DFT results

formula  system  method  remark  result
θ-Al2O3  interstitial H next to N replacing O (H_i–N_O), charge -1, spin 1/2, on the O site with 3 Al at a mean 1.83 Å, about Cs symmetry, nucleus: Al with 4 O at 1.78 to 1.84 Å, 2.18 Å from the atom with the most spin, mean of 2 alike  HSE06  this charge is never the stable one  ²⁷Al quadrupolar coupling constant 3.58 MHz; asymmetry parameter of the electric-field-gradient (EFG) tensor 0.24; local spin population from Voronoi analysis 0.138 electrons; spin-up minus spin-down s occupation in the atom's PAW sphere 0.027 electrons; p-projected spin magnetization within the atom's PAW sphere 0.040 electrons; N_d↑ − N_d↓ in the atom's PAW sphere 0.020 electrons
2H-AlN  Hf replacing Al next to Ge replacing Al (Hf_Al–Ge_Al), charge -1, spin 1/2, about Cs symmetry, nucleus: Al with 4 N at 1.88 to 1.90 Å, 5.3 Å from the atom with the most spin, mean of 2 alike  HSE06  -  ²⁷Al quadrupolar coupling constant 1.55 MHz; asymmetry parameter of the electric-field-gradient (EFG) tensor 0.42; local spin population from Voronoi analysis 0.003 electrons; spin-up minus spin-down s occupation in the atom's PAW sphere 0.001 electrons; p-projected spin magnetization within the atom's PAW sphere 0.001 electrons